Computed values

| crystal | space group | system | method | remark | result |
|---|---|---|---|---|---|
| monoclinic AsP₃ | Cm, no. 8 | electrons as charge carriers | r2SCAN + spin-orbit coupling | The undoped crystal's own electrons and holes change the coefficient by 10 μV/K or more up to 10¹⁸ per cm³ at 300 K, up to 10²⁰ at 600 K and up to 10²⁰ at 900 K, and the second set's often at heavier doping and lower temperature too. Those values hang on the gap, and on giving electrons and holes the same relaxation time. r2SCAN usually makes a gap too narrow. HSE06 gives these bands a gap of 0.55 eV | S at carrier concentration 1e+18 cm⁻³ and T = 900 K -108 μV/K; S at carrier concentration 1e+19 cm⁻³ and T = 900 K -125 μV/K; S at carrier concentration 1e+20 cm⁻³ and T = 900 K -206 μV/K; S at carrier concentration 1e+21 cm⁻³ and T = 900 K -114 μV/K |
| orthorhombic CuGeON | Pmc2₁, no. 26 | electrons as charge carriers | r2SCAN + spin-orbit coupling | - | S at carrier concentration 1e+18 cm⁻³ and T = 900 K -554 μV/K; S at carrier concentration 1e+19 cm⁻³ and T = 900 K -362 μV/K; S at carrier concentration 1e+20 cm⁻³ and T = 900 K -178 μV/K |
| Ba3Al3P5 | R-3c | holes | r2SCAN + spin-orbit coupling | - | S at carrier concentration 1e+18 cm⁻³ and T = 900 K 690 μV/K; S at carrier concentration 1e+19 cm⁻³ and T = 900 K 491 μV/K; S at carrier concentration 1e+20 cm⁻³ and T = 900 K 292 μV/K; S at carrier concentration 1e+21 cm⁻³ and T = 900 K 92 μV/K |
| NaLiY2F8 | Cmcm | holes | r2SCAN + spin-orbit coupling | The holes are so heavy that they may hop rather than move in bands, which the calculation assumes | S at carrier concentration 1e+18 cm⁻³ and T = 900 K 886 μV/K; S at carrier concentration 1e+19 cm⁻³ and T = 900 K 688 μV/K; S at carrier concentration 1e+20 cm⁻³ and T = 900 K 489 μV/K; S at carrier concentration 1e+21 cm⁻³ and T = 900 K 293 μV/K |